Calculated properties

ordered In0.25Al0.75P (P-43m), palladium replacing indium (PdIn), an ordered alloy | r²SCAN | nearest-neighbor Pd-P distance (charge state +2): 2.36 Å | palladium displacement from the lattice site in the +2 charge state: 0.05 Å | nearest-neighbor Pd-P distance (charge state -2): 2.38 Å | palladium displacement from the lattice site in the -2 charge state: 0.01 Å